At the r²SCAN+rVV10 level, Ag<sub>2</sub>CdGeTe<sub>2</sub>Se<sub>2</sub> (C2, no. 5) shows a magnetic moment of 0.00 μB/atom.